Calculated properties

Calculations on Ba3HfSn2O9 (space group No. 123) with SevenNet-l3i5 (machine-learned potential) yield a Voigt–Reuss–Hill shear modulus of 93.15 GPa, an aggregate Young's modulus Y (VRH) of 230.3 GPa, an elastic stiffness coefficient c11 of 275.6 GPa, an elastic stiffness coefficient c12 of 78.45 GPa, an elastic stiffness coefficient c13 of 81.10 GPa and an elastic stiffness coefficient c33 of 277.8 GPa.
Calculations on Re3Bi2S3 (space group No. 189) with PET-OMAD-S (machine-learned potential) yield a Voigt–Reuss–Hill shear modulus of 40.30 GPa, an aggregate Young's modulus Y (VRH) of 107.5 GPa, an elastic stiffness coefficient c11 of 271.4 GPa, an elastic stiffness coefficient c12 of 149.6 GPa, an elastic stiffness coefficient c13 of 109.0 GPa and an elastic stiffness coefficient c33 of 78.65 GPa.
Calculations on boron antimonide (space group No. 216) with MACE-MPA-0+D3(BJ) (machine-learned potential) yield a Voigt–Reuss–Hill shear modulus of 56.65 GPa, an aggregate Young's modulus Y (VRH) of 149.8 GPa, an elastic stiffness coefficient c11 of 194.2 GPa, an elastic stiffness coefficient c12 of 113.0 GPa, an elastic stiffness coefficient c44 of 70.86 GPa and an isotropic Poisson ratio (VRH) of 0.322.
Calculations on copper with SevenNet-0 (machine-learned potential) yield a Voigt–Reuss–Hill shear modulus of 37.85 GPa, an aggregate Young's modulus Y (VRH) of 104.3 GPa, an elastic stiffness coefficient c11 of 175.8 GPa, an elastic stiffness coefficient c12 of 126.6 GPa and an elastic stiffness coefficient c44 of 50.50 GPa. In the lab, it shows a shear modulus of 48 GPa (polycrystal, 293 K), a Young's modulus of 117 GPa (fcc), a C11 of 168.4 GPa (single crystal, 300 K, adiabatic), a C12 of 121 GPa (single crystal, 300 K) and a C44 of 75.6 GPa (cubic, single crystal).
With SevenNet-l3i5 (machine-learned potential), we obtain for CaCuH3 (space group No. 221) a Voigt–Reuss–Hill shear modulus of 16.97 GPa, an aggregate Young's modulus Y (VRH) of 46.58 GPa, an elastic stiffness coefficient c11 of 66.50 GPa, an elastic stiffness coefficient c12 of 58.33 GPa and an elastic stiffness coefficient c44 of 39.11 GPa.
With PET-OMat-S+D3(BJ) (machine-learned potential), we obtain for In3GaSe3S (space group P3m1) a Voigt–Reuss–Hill shear modulus of 15.82 GPa, an aggregate Young's modulus Y (VRH) of 40.12 GPa, an elastic stiffness coefficient c11 of 72.36 GPa, an elastic stiffness coefficient c12 of 24.30 GPa, an elastic stiffness coefficient c13 of 12.45 GPa and an elastic stiffness coefficient c33 of 36.06 GPa.
Calculations on Fe2CoNi (space group No. 25) with EAM (force field) (remark: doubtful: it relaxed to a cell whose proportions differ from the given one's by over 8%) yield a Voigt–Reuss–Hill shear modulus of 54.52 GPa, an aggregate Young's modulus Y (VRH) of 146.7 GPa, an isotropic Poisson ratio (VRH) of 0.345, a speed of sound (longitudinal, polycrystalline) of 5.264 km s⁻¹, a speed of sound (shear waves, polycrystal) of 2.561 km s⁻¹ and an elastic Debye temperature θD of 380.1 K.
Calculations on ordered GaTe0.25Se0.75 (space group No. 156) with PET-OMat-S+D3(BJ) (machine-learned potential) yield a Voigt–Reuss–Hill shear modulus of 17.62 GPa, an aggregate Young's modulus Y (VRH) of 44.22 GPa, an elastic stiffness coefficient c11 of 84.42 GPa, an elastic stiffness coefficient c12 of 24.05 GPa, an elastic stiffness coefficient c13 of 10.40 GPa and an elastic stiffness coefficient c33 of 37.83 GPa.
With PET-MAD-S 1.6 (machine-learned potential), we obtain for CsHgF3 (space group No. 221) (on the lattice of CsPbF3) a Voigt–Reuss–Hill shear modulus of 12.83 GPa, an aggregate Young's modulus Y (VRH) of 32.23 GPa, an elastic stiffness coefficient c11 of 35.81 GPa, an elastic stiffness coefficient c12 of 15.17 GPa, an elastic stiffness coefficient c44 of 14.83 GPa and an isotropic Poisson ratio (VRH) of 0.256.
With DFT-PBE, we obtain for ordered Mg0.5Zn0.5O (space group No. 25) a Voigt–Reuss–Hill shear modulus of 41.56 GPa and an aggregate Young's modulus Y (VRH) of 111.4 GPa.
Calculations on ordered Sn0.5Si0.5O2 (space group No. 20) (on the lattice of GeSiO4) with DFT-PBE yield a Voigt–Reuss–Hill shear modulus of 15.00 GPa and an aggregate Young's modulus Y (VRH) of 35.98 GPa.
Calculations on Pb4SnSe3Te2 (space group No. 8) with GFN1-xTB (tight binding) yield a Voigt–Reuss–Hill shear modulus of 47.02 GPa, an aggregate Young's modulus Y (VRH) of 121.3 GPa, an isotropic Poisson ratio (VRH) of 0.290, a speed of sound (longitudinal, polycrystalline) of 4.216 km s⁻¹, a speed of sound (shear waves, polycrystal) of 2.294 km s⁻¹ and an elastic Debye temperature θD of 254.7 K.
Calculations on Ba2TiPbO6 (space group No. 225) with DFT-PBEsol yield a Voigt–Reuss–Hill shear modulus of 86.33 GPa, an aggregate Young's modulus Y (VRH) of 216.5 GPa, an elastic stiffness coefficient c11 of 265.3 GPa, an elastic stiffness coefficient c12 of 87.39 GPa and an elastic stiffness coefficient c44 of 84.63 GPa.
With SevenNet-0 (machine-learned potential), we obtain for In5AlP6 (space group Cm) a Voigt–Reuss–Hill shear modulus of 29.16 GPa, an aggregate Young's modulus Y (VRH) of 75.18 GPa, an isotropic Poisson ratio (VRH) of 0.289, an empirical-model Hv of 4.403 GPa, a speed of sound (longitudinal, polycrystalline) of 4.787 km s⁻¹ and a speed of sound (shear waves, polycrystal) of 2.608 km s⁻¹.
Calculations on titanium arsenide (space group No. 225) with MACE-MPA-0 (machine-learned potential) yield a Voigt–Reuss–Hill shear modulus of 71.67 GPa, an aggregate Young's modulus Y (VRH) of 177.3 GPa, an elastic stiffness coefficient c11 of 301.5 GPa, an elastic stiffness coefficient c12 of 17.86 GPa, an elastic stiffness coefficient c44 of 43.68 GPa and an isotropic Poisson ratio (VRH) of 0.237.
Calculations on iron diarsenide (space group No. 58) with DFT-PBEsol yield a Voigt–Reuss–Hill shear modulus of 123.1 GPa, an aggregate Young's modulus Y (VRH) of 293.8 GPa, an isotropic Poisson ratio (VRH) of 0.193, a speed of sound (longitudinal, polycrystalline) of 6.466 km s⁻¹ and a speed of sound (shear waves, polycrystal) of 3.987 km s⁻¹.
Calculations on Mg2SnSiN4 (space group I-4) with SevenNet-0 (machine-learned potential) yield a Voigt–Reuss–Hill shear modulus of 72.70 GPa, an aggregate Young's modulus Y (VRH) of 185.8 GPa, an elastic stiffness coefficient c11 of 200.6 GPa, an elastic stiffness coefficient c12 of 99.24 GPa, an elastic stiffness coefficient c13 of 116.3 GPa and an elastic stiffness coefficient c33 of 188.3 GPa.
Calculations on CoPtCu2 (space group No. 65) with MACE-MPA-0 (machine-learned potential) yield a Voigt–Reuss–Hill shear modulus of 62.45 GPa, an aggregate Young's modulus Y (VRH) of 166.6 GPa, an isotropic Poisson ratio (VRH) of 0.334, a speed of sound (longitudinal, polycrystalline) of 4.521 km s⁻¹, a speed of sound (shear waves, polycrystal) of 2.259 km s⁻¹ and an elastic Debye temperature θD of 321.5 K.
With SevenNet-0 (machine-learned potential), we obtain for Fe13Si3 (space group No. 221) a Voigt–Reuss–Hill shear modulus of 53.58 GPa, an aggregate Young's modulus Y (VRH) of 145.8 GPa, an elastic stiffness coefficient c11 of 197.6 GPa, an elastic stiffness coefficient c12 of 162.1 GPa, an elastic stiffness coefficient c44 of 107.5 GPa and an isotropic Poisson ratio (VRH) of 0.360.
With PET-OMat-S (machine-learned potential), we obtain for Ag5CuSn2 (space group Pmm2) a Voigt–Reuss–Hill shear modulus of 12.40 GPa and an aggregate Young's modulus Y (VRH) of 35.23 GPa.
With CHGNet 0.3.0 (machine-learned potential), we obtain for HfV3O8 (space group No. 10) a Voigt–Reuss–Hill shear modulus of 63.65 GPa, an aggregate Young's modulus Y (VRH) of 172.3 GPa, an isotropic Poisson ratio (VRH) of 0.354, a speed of sound (longitudinal, polycrystalline) of 6.949 km s⁻¹, a speed of sound (shear waves, polycrystal) of 3.306 km s⁻¹ and an elastic Debye temperature θD of 499.1 K.
Calculations on Cs2RbTaO8 (space group No. 121) with MACE-MPA-0 (machine-learned potential) yield a Voigt–Reuss–Hill shear modulus of 14.31 GPa, an aggregate Young's modulus Y (VRH) of 37.58 GPa, an elastic stiffness coefficient c11 of 60.54 GPa, an elastic stiffness coefficient c12 of 17.41 GPa, an elastic stiffness coefficient c13 of 22.89 GPa and an elastic stiffness coefficient c33 of 54.49 GPa.
Calculations on CrBiMoSb3 (space group No. 6) with MACE-MPA-0 (machine-learned potential) yield a Voigt–Reuss–Hill shear modulus of 36.17 GPa and an aggregate Young's modulus Y (VRH) of 90.46 GPa.
Calculations on In2AlAs2Sb (space group No. 119) with PW91 yield a Voigt–Reuss–Hill shear modulus of 25.68 GPa, an aggregate Young's modulus Y (VRH) of 65.65 GPa, an elastic stiffness coefficient c11 of 88.91 GPa, an elastic stiffness coefficient c12 of 23.15 GPa, an elastic stiffness coefficient c13 of 37.51 GPa and an elastic stiffness coefficient c33 of 70.47 GPa.
With optB88-vdW, we obtain for magnesium oxide a Voigt–Reuss–Hill shear modulus of 126.8 GPa, an aggregate Young's modulus Y (VRH) of 298.0 GPa, an elastic stiffness coefficient c11 of 282.3 GPa, an elastic stiffness coefficient c12 of 87.85 GPa and an elastic stiffness coefficient c44 of 151.5 GPa. When it is measured, the shear modulus is 131 GPa (periclase, 298 K, VRH aggregate from single-crystal moduli), the Young's modulus is 300 GPa (rock-salt), the C11 is 286 GPa (periclase, single crystal, 298 K), the C12 is 92 GPa (single crystal) and the C44 is 156 GPa (periclase, single crystal).
With MACE-MPA-0 (machine-learned potential), we obtain for Ni3CuAl2 (space group No. 187) a Voigt–Reuss–Hill shear modulus of 62.72 GPa, an aggregate Young's modulus Y (VRH) of 166.2 GPa, an elastic stiffness coefficient c11 of 286.5 GPa, an elastic stiffness coefficient c12 of 147.3 GPa, an elastic stiffness coefficient c13 of 60.72 GPa and an elastic stiffness coefficient c33 of 316.6 GPa.
Calculations on LuPtSn2 (space group P4/mmm) with PET-OMat-S (machine-learned potential) yield a Voigt–Reuss–Hill shear modulus of 29.31 GPa, an aggregate Young's modulus Y (VRH) of 79.91 GPa, an elastic stiffness coefficient c11 of 131.4 GPa, an elastic stiffness coefficient c12 of 104.0 GPa, an elastic stiffness coefficient c13 of 71.71 GPa and an elastic stiffness coefficient c33 of 125.5 GPa.
Calculations on ordered PdGe0.5Si0.5 (space group No. 31) with PET-OMat-S (machine-learned potential) yield a Voigt–Reuss–Hill shear modulus of 45.24 GPa and an aggregate Young's modulus Y (VRH) of 122.1 GPa.
With MACE-MPA-0 (machine-learned potential), we obtain for TiWIr2 (space group P4/mmm) a Voigt–Reuss–Hill shear modulus of 98.71 GPa, an aggregate Young's modulus Y (VRH) of 262.1 GPa, an elastic stiffness coefficient c11 of 489.0 GPa, an elastic stiffness coefficient c12 of 127.3 GPa, an elastic stiffness coefficient c13 of 171.1 GPa and an elastic stiffness coefficient c33 of 373.0 GPa.
With EAM (force field), we obtain for PtNiCu2 (space group C2/m) a Voigt–Reuss–Hill shear modulus of 60.96 GPa, an aggregate Young's modulus Y (VRH) of 164.2 GPa, an isotropic Poisson ratio (VRH) of 0.347, a speed of sound (longitudinal, polycrystalline) of 4.387 km s⁻¹, a speed of sound (shear waves, polycrystal) of 2.125 km s⁻¹ and an elastic Debye temperature θD of 313.1 K.
With DFT-PBEsol, we obtain for BaHgF4 (space group No. 166) a Voigt–Reuss–Hill shear modulus of 8.02 GPa, an aggregate Young's modulus Y (VRH) of 23.25 GPa, an elastic stiffness coefficient c11 of 82.29 GPa, an elastic stiffness coefficient c12 of 77.99 GPa and an elastic stiffness coefficient c13 of 65.91 GPa.
With DFT-PBE, we obtain for zinc-blende cadmium sulfide (space group No. 216) a Voigt–Reuss–Hill shear modulus of 17.35 GPa, an aggregate Young's modulus Y (VRH) of 47.00 GPa, an elastic stiffness coefficient c11 of 66.84 GPa, an elastic stiffness coefficient c12 of 47.38 GPa and an elastic stiffness coefficient c44 of 25.54 GPa. In experiments on CdS (P63mc), the Young's modulus is 42 GPa. In experiments on CdS (hexagonal, P63mc), the shear modulus is 15 GPa (polycrystal, 293 K).